With rev-vdW-DF2//r2SCAN+rVV10, we obtain for the reaction O-H* + RuO4 → O-RuO3(OH)* at a full inhibitor layer of 1,2,4-triazole (bound by triazole + OH* → C2H2N3* + H2O; 3.4 per nm²) on amorphous SiO2 with 4.1 OH per 100 Å² of surface (supercell area of 1.45 nm²) (remark: not checked against measurements; one patch of a glass that a learned potential made; the slab has a lower form) a ΔEr for forming the adsorbed products from the non-interacting reactants of 1.38 eV.
Calculations on MoCl(ads) → Mo(ads) + Cl(ads) on B-covered Mo(110) (23.2 B atoms/nm²) (A = 1.12 nm²) with optB88-vdW//rev-vdW-DF2 (remark: this method puts whole depositions too far uphill) yield a reaction energy with each species adsorbed separately of 1.43 eV.
With RPBE//rev-vdW-DF2, we obtain for the surface reaction hfac(ads) + H2O(ads) → Hhfac(ads) + OH(ads) on Rh(211) (Hhfac: hexafluoroacetylacetone (enol), hfac: hexafluoroacetylacetonate) (remark: not checked against measurements) a reaction energy with each species adsorbed separately of -0.62 eV.
With optB88-vdW//rev-vdW-DF2, we obtain for Rh(CH2CHCH2)3 dissociation into Rh(CH2CHCH2)2 and CH2CHCH2 on the Si-terminated (011) surface of MnP-type RhSi (lattice axes b < a < c) (remark: this method puts whole depositions too far uphill) a reaction energy with each species adsorbed separately of -2.18 eV.
With rev-vdW-DF2, we obtain for the reaction CH2N* → HCN* + H* on Si-terminated CoSi2(111) (remark: not checked against measurements) a reaction energy with each species adsorbed separately of 0.21 eV.
Calculations on the reaction Si-N + HBr → Si-Br + H-N of one molecule with one Si-N bond in amorphous phase of Si2N2O (site-averaged over 3 representative bonds) with rev-vdW-DF2 on r2SCAN+rVV10 geometries (remark: the same calculation in r2SCAN+rVV10 missed its lab check on reaction energies; a learned potential made the glass; many such bonds gave no path; at some sites the attacked bond doesn't fully break) yield an energy change on reaction, starting from the free gas and the gas-free glass (negative when favoured) of 1.86 eV.
Calculations on the reaction BH* → B* + H* (decomposition of an adsorbed fragment; the group's H moves to a surface Ge atom that is bonded to its site) bridging neighbouring atoms of two dimers in one row (Ge and Ge) on otherwise clean Ge(001)-2×1 (2.56 nm² cell) with HSE06-D3(BJ)//r2SCAN+rVV10 (remark: not checked against measurements; other bonds change too; the surface rearranged as it relaxed) yield a reaction energy of 0.93 eV.
With r2SCAN+rVV10//rev-vdW-DF2, we obtain for the surface reaction CH3C(CH3)NC(ads) → CH3C(CH2)NC(ads) + H(ads) on Ni/Si-terminated NiSi(111) with 13.0 Si adatoms per nm² (A = 1.16 nm²) (remark: not checked against measurements; the surface itself rearranges) a reaction energy with each species adsorbed separately of -0.04 eV.
Calculations on the reaction MoOCl4* + SiH3* → MoOCl3* + SiH3Cl* on Si-terminated hexagonal MoSi2(10-11) with rev-vdW-DF2 (remark: this method puts whole depositions too far uphill) yield a reaction energy with each species adsorbed separately of 0.18 eV.
With RPBE//rev-vdW-DF2, we obtain for the reaction HCOOH* + F* → HCOO* + HF* on Ru(0001) (remark: not checked against measurements) a reaction energy with each species adsorbed separately of -0.28 eV.
With optB88-vdW//rev-vdW-DF2, we obtain for the conversion of adsorbed NH3 and adsorbed chlorine into adsorbed NH2 and adsorbed HCl on Cu(111) (remark: not checked against measurements) a reaction energy with each species adsorbed separately of 1.65 eV.
With optB88-vdW//rev-vdW-DF2, we obtain for the reaction Mo(N(CH3)2)(NH)* → Mo(N(CH3)2)* + NH* on Mo/N-terminated β-Mo2N(001) (remark: this method puts whole depositions too far uphill) a reaction energy with each species adsorbed separately of 0.68 eV.
With r2SCAN+rVV10//rev-vdW-DF2, we obtain for SiHCl3(ads) → SiCl3(ads) + H(ads) on HfSi(210) (Si termination, b < c < a setting) (remark: not checked against measurements) a reaction energy with each species adsorbed separately of -0.31 eV.
Calculations on the reaction Al(N(CH3)2)(dmap)* → Al(N(CH3)2)* + dmap* on Al/Ni-terminated NiAl(110) (dmap: 1-dimethylamino-2-propoxide) with optB88-vdW//rev-vdW-DF2 (remark: this method puts whole depositions too far uphill) yield a reaction energy with each species adsorbed separately of 1.17 eV.
Calculations on the reaction AlH2(CH3CH(CH3)O)* → AlH2* + CH3CH(CH3)O* on Al-terminated γ-TiAl(110) with optB88-vdW//rev-vdW-DF2 (remark: this method puts whole depositions too far uphill) yield a reaction energy with each species adsorbed separately of 0.34 eV.
Calculations on the reaction CCN* → CN* + C* on Si-terminated IrSi(011) (axes b < a < c) with optB88-vdW//rev-vdW-DF2 (remark: not checked against measurements) yield a reaction energy with each species adsorbed separately of 0.76 eV.
Calculations on the reaction Si-CH3 + NH3 → Si-NH2 + CH4 of one molecule with one Si-CH3 bond in organosilicate glass (SiCOH) with two methyl groups to three Si (modelled as Si27C18O45H54) (at one 1.83 Å bond picked for a low transition state, with the attacked Si bonded to 3 O and 1 C, and the leaving C to 3 H and 1 Si at angles of 110°, 110° and 113° to the bond) with PBE0-D3(BJ) on r2SCAN+rVV10 geometries (remark: the same calculation in r2SCAN+rVV10 missed its lab check on reaction energies; the glass is a bond-switching model) yield a reaction energy ΔE (from the isolated molecule and bare glass, byproduct released as gas, negative if favorable) of -0.66 eV.
Calculations on *Ta(CH3)2 → *Ta(CH3) + *CH3 on the Si-terminated (10-12) facet of TaSi2 with rev-vdW-DF2 (remark: this method puts whole depositions too far uphill) yield a reaction energy with each species adsorbed separately of -0.49 eV.
Calculations on the reaction 2 P (top layer) → P2(g) + a dimer vacancy (desorption of a group V dimer) at the two atoms of one dimer (bare P and bare P) on clean Si(001)-2x1 with its in-plane lattice constant changed by −3.0% (surface supercell of 2.22 nm²) with rev-vdW-DF2//r2SCAN+rVV10 (remark: not checked against measurements) yield a ΔE_rxn (separated products) of 4.04 eV.
With RPBE//r2SCAN+rVV10, we obtain for the reaction WF5* → WF4* + F* (further dissociation; following WF6 → WF5* + F*; the grafted W is bonded to four W of the surface) on bare W(110) (1.13 nm² cell) (remark: not checked against measurements) a reaction energy of -0.60 eV and a ΔEr to the product at the lowest-energy site found of -0.60 eV.
Calculations on the etch step HBr(g) → Br (on 3 Y) + H (on 1 O) (HBr splitting its H-Br bond, starting over Y and O) on fluorinated bixbyite Y2O3(111), with 3.1 bridging F per nm² (1.94 nm² cell) with HSE06-D3(BJ)//r2SCAN+rVV10 (remark: not checked against measurements) yield a product energy relative to the separated reactants of -3.00 eV.
Calculations on the reaction O-H* + Hf(NMe2)4 → O-Hf(NMe2)3* + HNMe2 (Hf(NMe2)4 = tetrakis(dimethylamido)hafnium) at a full inhibitor layer of bis(dimethylamino)dimethylsilane (bound by SiMe2(NMe2)2 + H* → SiC4H12N* + C2H7N; 2.0 per nm²), less one molecule per cell, on β-Si3N4(0001) surface terminated with 6.0 OH nm⁻² and 6.0 NH nm⁻² (supercell area of 1.50 nm²) with ωB97M-V//r2SCAN+rVV10 (remark: not checked against measurements; the slab has a lower form) yield a ΔEr for forming the adsorbed products from the non-interacting reactants of -2.02 eV.
With RPBE//r2SCAN+rVV10, we obtain for the reaction In (second layer) + Si (top layer) → In (top layer) + Si (second layer) (direct exchange between the top two layers; the two bonded atoms swap places directly, with no adatom or vacancy to help) on clean Si(001)-2x1 with its in-plane lattice constant changed by −1.5% (surface supercell of 2.29 nm²) (remark: not checked against measurements; its electronic state is in doubt; the surface rearranged as it relaxed) a reaction energy of -0.83 eV.
With r2SCAN+rVV10//rev-vdW-DF2, we obtain for the surface reaction CH3CHO_ads → CH3CO_ads + H_ads on CoAl(110), Al/Co termination (remark: not checked against measurements; the slab's lower magnetic state isn't used) a reaction energy with each species adsorbed separately of -0.60 eV.
Calculations on the reaction CNH* → CN* + H* on Sc/Si-terminated ScSi(010) (axes c < a < b) with RPBE//rev-vdW-DF2 (remark: not checked against measurements; the program warned about an electronic state) yield a reaction energy with each species adsorbed separately of -0.81 eV.
With r2SCAN+rVV10, we obtain for the reaction [C3H7O]* + MoO2Cl2 → Cl* + [C3H7O]MoO2Cl at a full inhibitor layer of isopropanol (bound by iPrOH + OH* → C3H7O* + H2O; 3.6 per nm²), less one molecule per cell, on amorphous Al2O3 with 7.2 OH per 100 Å² of surface (supercell area of 1.11 nm²) (remark: not checked against measurements; one patch of a glass that a learned potential made; the slab has a lower form) a ΔEr for forming the adsorbed products from the non-interacting reactants of -0.84 eV and an overall energy change of reaction from isolated reactants to isolated products of -0.14 eV.
Calculations on the reaction Al(N(CH3)2)(Cp)* → Al(N(CH3)2)* + (Cp)* on Al-terminated RuAl(100) with rev-vdW-DF2 (remark: this method puts whole depositions too far uphill) yield a reaction energy with each species adsorbed separately of 0.08 eV.
With RPBE//rev-vdW-DF2, we obtain for the splitting of adsorbed CH3C(C)CH into adsorbed CH2C(C)CH and one hydrogen adatom on the nitrogen-terminated (10-11) plane of epsilon-phase TaN (remark: not checked against measurements) a reaction energy with each species adsorbed separately of 0.20 eV.
Calculations on *SiF2I → *SiF2 + *I on NiSi2(111) (Si-terminated) with r2SCAN+rVV10//rev-vdW-DF2 (remark: not checked against measurements) yield a reaction energy with each species adsorbed separately of 0.09 eV.
With r2SCAN+rVV10, we obtain for the reaction Ru(dmbd)(CO)3 → C9H9O3Ru* + H* (by C-H scission; Ru(dmbd)(CO)3 = tricarbonyl(2,3-dimethylbutadiene)ruthenium) on clean (0001) surface of cobalt (supercell area of 0.84 nm²) (remark: not checked against measurements) a ΔEr for forming the adsorbed products from the non-interacting reactants of -2.87 eV.
Calculations on the reaction Ru(dmbd)(CO)3 → C9H9O3Ru* + H* (by C-H scission; Ru(dmbd)(CO)3 = tricarbonyl(2,3-dimethylbutadiene)ruthenium) on bare C54-TiSi2(001) (1.57 nm² cell) with rev-vdW-DF2//r2SCAN+rVV10 (remark: not checked against measurements; other bonds change too; the slab has a lower form) yield a ΔEr for forming the adsorbed products from the non-interacting reactants of -2.15 eV.
Calculations on the reaction Hf-O + H2O → Hf-OH + H-O of one molecule with one Hf-O bond in amorphous phase of Hf2Si2O5N2 (at one 1.89 Å bond picked as typical, with the attacked Hf bonded to 3 O and 2 N, and the leaving O to 1 Si and 1 Hf at an angle of 157° to the bond) with r2SCAN on r2SCAN+rVV10 geometries (remark: the same calculation in r2SCAN+rVV10 missed its lab check on reaction energies; a learned potential made the glass; the search is unsure in glasses with a metal; the attacked bond doesn't fully break) yield an energy change on reaction, starting from the free gas and the gas-free glass (negative when favoured) of 0.58 eV.